| formula | space group | system | method | result |
|---|---|---|---|---|
| Pd3S | No. 63 | uniaxially strained by -3% along [100] | PET-MAD-S 1.6 (machine-learned potential) | volume 15.8 Å³/atom |
| Y3Zn2Ga | P-3m1 | +2.4% biaxial strain in the (0001) plane | r2SCAN+SOC | calculated band gap 0.00 eV |
| Ta4Mo3 | I4/mmm | +2% uniaxial strain along [100] | DFT-r2SCAN | reflectance at 589 nm 54.03 %; refractive index at 589 nm 3.431; extinction coefficient at 589 nm 3.197; refractive index at 193 nm 1.168; extinction coefficient at 193 nm 3.261 |
| Y3Pd2In3 | P-62m | -2.4% biaxial strain in the (0001) plane | optB86b-vdW | calculated band gap 0.00 eV |
| oP10-FeB4 | - | uniaxially strained by +2% along [010] | PBEsol+DMFT | largest lasting moment of a d shell in the paramagnet 0.172 μB; largest instantaneous moment of a d shell 1.604 μB; mass enhancement of the quasiparticles 1.183 |
| CaFeSb2O6 | No. 146 | - | DFT-PBEsol | lattice constant a 5.458 Å; lattice constant c 15.31 Å; density 5.493 g/cm³; mean distance to the nearest neighbour 2.078 Å |
| In3Al2PSb4 | No. 5 | -3% equibiaxial strain in (001) | DFT-HSE06 | longest distance from Sb to its first shell of neighbours 2.805 Å; strain normal to the (001) plane 2.509 % |
| β-Zr | Im-3m | - | LAK | density of states within about 0.2 eV of the Fermi level 2.015 states/eV per atom; mean Fermi velocity 3.769 10⁵ m/s |